First-principles data

Calculations on YLiTi2O6 in Pmn21 with HSE06 yield a calculated minimum direct band gap of 4.501 eV.

Calculations on PbSiSb2 in R3m with PBE+D3(BJ) yield a mean density of states in a window of roughly ±0.2 eV centred on EF of 0.308 states/eV per atom and an avg. Fermi velocity vF of 5.367 10⁵ m/s.